Fe6CoGe (P4/mmm), Ir substituting for Co, 1 in 4
functional: OFR2
density of states within about 0.4 eV of the Fermi energy: 0.738 states/eV per atom
spin polarization ratio near the Fermi energy: -32.26 %
total spin magnetic moment of the cell: 64.5 Bohr magnetons
maximum spin magnetic moment on a single atom: 2.582 Bohr magnetons